Q: What does r2SCAN+rVV10 give for NH4(HBr)Br (Imm2)?
A: The electron density of states mass is 0.40 m_e, the effective density of conduction states at 300 K is 6.4e+18 per cm³, the distance to the next conduction band is 1.13 eV, the hole mass is 1.2 m_e, the hole density of states mass is 14 m_e and the effective density of valence states at 300 K is 1.4e+21 per cm³.

Q: What does r2SCAN+rVV10 give for Tl6SeS2 (P31m)?
A: The electron density of states mass is 2.3 m_e, the effective density of conduction states at 300 K is 8.8e+19 per cm³, the distance to the next conduction band is 0.44 eV, the hole mass is 0.76 m_e, the hole density of states mass is 2.1 m_e and the effective density of valence states at 300 K is 7.8e+19 per cm³.

Task: estimate the r2SCAN+U result for Ba2MnTiO6 (Fm-3m).
Answer: electron density of states mass 6.8 m_e, effective density of conduction states at 300 K 4.4e+20 per cm³, distance to the next conduction band of its spin 0.00 eV, hole mass 2.1 m_e, hole density of states mass 6.8 m_e and effective density of valence states at 300 K 4.4e+20 per cm³

Q: What does r2SCAN+U+rVV10 give for CsRbFeCl4 (P-1)?
A: The electron density of states mass is 24 m_e, the effective density of conduction states at 300 K is 3e+21 per cm³, the distance to the next conduction band of its spin is 0.00 eV, the hole mass is 28 m_e, the hole density of states mass is 11 m_e and the effective density of valence states at 300 K is 8.9e+20 per cm³.

Q: What does r²SCAN give for Cu2HgCl4 (P-42m)?
A: The electron density of states mass is 0.34 m_e, the effective density of conduction states at 300 K is 4.9e+18 per cm³, the distance to the next conduction band is 3.56 eV, the hole mass is 2.9 m_e, the hole density of states mass is 5.1 m_e and the effective density of valence states at 300 K is 2.9e+20 per cm³.

Task: estimate the r2SCAN+U result for Tutton salt K2Ni(SO4)2·6H2O.
Answer: electron density of states mass 12 m_e, effective density of conduction states at 300 K 1.1e+21 per cm³, distance to the next conduction band of its spin 0.00 eV, distance to the conduction bottom of the other spin 0.59 eV, hole mass 10 m_e and hole density of states mass 5.2 m_e

Task: estimate the r2SCAN+rVV10 result for In4SnSe7 (Pc).
Answer: electron density of states mass 0.34 m_e, effective density of conduction states at 300 K 5e+18 per cm³, distance to the next conduction band 0.39 eV, hole mass 2.7 m_e, hole density of states mass 3.4 m_e and effective density of valence states at 300 K 1.6e+20 per cm³

Q: What does r2SCAN+rVV10 give for RbPbInCl6 (P-31c)?
A: The electron density of states mass is 2.0 m_e, the effective density of conduction states at 300 K is 7.4e+19 per cm³, the distance to the next conduction band is 0.00 eV, the hole mass is 18 m_e, the hole density of states mass is 20 m_e and the effective density of valence states at 300 K is 2.2e+21 per cm³.